DFT results

crystal	case	functional	remark	(+3/+2) charge transition level above the VBM of amorphous InGaZn4O7 [eV]
interstitial C near the interface of amorphous HfO2 on amorphous InGaZn4O7	4.5 Å into the amorphous InGaZn4O7 from interface 2, bonded to 3 O at charge +4, bonded to 1 Ga + 2 O at charge +2	r2SCAN	one site in one model; a metastable level in HSE06; the glass itself may hold the carrier; includes a wider rearrangement of the stack; the defect moves or rebonds away from this site; not converged with the cell's size; the same calculation in HSE06 missed its lab check	0.80